| Compound | Space group | System | Theory | Acceptor ionization energy [eV] | Ionisation energy of the defect's deepest level with respect to the closer band edge [eV] |
|---|---|---|---|---|---|
| δ-gallium(II) selenide | - | As dopant on a Se site | r2SCAN+rVV10, against HSE06's band edges | 0.09 | 0.09 |
| Al2GaP3 | Cc | Ge dopant on a P site | r2SCAN, against HSE06's band edges | 0.70 | 0.70 |